Simulation summary

When monoclinic Ta₇GeCo₄ in #8 (intermediate pair) is calculated with PBEsol, the energy of the pair relative to the two isolated defects is -0.218 eV.
When triclinic K₅SrNa₂Ag₄As₄ in #1 (intermediate pair) is calculated with PBEsol (remark: doubtful: the reference from which the result counts may be unsound), the energy of the pair relative to the two isolated defects is -0.001 eV.
We ran SCAN+rVV10 on triclinic Ta₂Nb₅MoAsP₇ in #1 (far configuration) (remark: doubtful: it includes the strain energy of another functional's geometry) and found that its energy of the pair relative to the two isolated defects is 0.014 eV.
We ran HSE06 on Hg13Bi2Se9Te6 in Cm (middle pair) (remark: doubtful: it includes the strain energy of another functional's geometry) and found that its energy of the pair relative to the two isolated defects is 0.253 eV.
When monoclinic Ta₈NiB₆ in #12 (far configuration) is calculated with PET-OMAD-S (machine-learned potential), the energy of the pair relative to the two isolated defects is -0.022 eV.
When triclinic Rb₆Zr₃S₂F₁₆ in #1 (far configuration) is calculated with r²SCANh (remark: doubtful: it includes the strain energy of another functional's geometry), the energy of the pair relative to the two isolated defects is -2.900 eV.
We ran MACE-MPA-0 (machine-learned potential) on monoclinic SnPd₇Te₈ in #10 (intermediate pair) and found that its energy of the pair relative to the two isolated defects is -0.208 eV.
We ran CHGNet 0.3.0 (machine-learned potential) on Sn2Pb19S15Se6 in P1 (close pair) and found that its energy of the pair relative to the two isolated defects is 0.006 eV.
When Al21Si2P10As9 in P3 (far pair) is calculated with TPSS (remark: doubtful: it includes the strain energy of another functional's geometry), the energy of the pair relative to the two isolated defects is -0.057 eV.
We ran PBEsol on ZnW8N9 in R3m (far pair) (remark: doubtful: the cell, or its vacuum, may be too small for this result) and found that its energy of the pair relative to the two isolated defects is 0.096 eV.
When orthorhombic YIn₇P₈ in #69 (two solute atoms near each other) is calculated with HSE06 (remark: doubtful: it includes the strain energy of another functional's geometry), the energy of the pair relative to the two isolated defects is -0.087 eV.
When Mg11MnB4N12 in Cm (close pair) is calculated with MS-PBEl (remark: doubtful: it includes the strain energy of another functional's geometry), the energy of the pair relative to the two isolated defects is -0.724 eV.